Calculated properties

crystal, space group, case, method, remark, WF [eV], lab value
D023 Ag3Mg(1 0 0), -, 6.1 Å film, r2SCAN meta-GGA, -, 4.1, -
HfZrS2Te2, -, "neutral Hf vacancy in a sheet, 36-atom cell", r2SCAN meta-GGA, -, 6.0, -
Co2Fe2Mn3(11-20), R-3m, 4.8 Å film, vdW-DF3-opt1, doubtful, 4.8, -
fcc ruthenium(1 1 0), -, 16.0 Å film, AM05, -, 4.0, "Ru (hcp, P63/mmc): work function = 4.71 eV (298 K)"
CuRh8(1 1 0), I4/mmm, 11.3 Å film, HSEsol, -, 5.2, -
Rb2PtTe2, Immm, "(100) surface, 8.0 Å film", DFT (PBEsol), doubtful, 3.4, -
CrTa4(1 0 0), I4/m, 3.6 Å film, DFT (PBEsol), -, 4.0, -
Au3Ca2Y(0 1 0), Cmmm, 22.8 Å film, HSE06 hybrid DFT, -, 2.9, -